| formula | symmetry | method | plasma frequency [eV] | RMS Fermi velocity [×10⁵ m/s] | resistivity–mean free path product (ρλ) [×10⁻¹⁶ Ω m²] | minimum plasma energy ħω_p [eV] | ħω_p (max) [eV] | resistivity × MFP along the best axis [×10⁻¹⁶ Ω m²] |
|---|---|---|---|---|---|---|---|---|
| MnCuAl2 | P4/mmm | r²SCAN | 6.21 | 7.58 | 10.8 | 5.80 | 6.95 | 8.65 |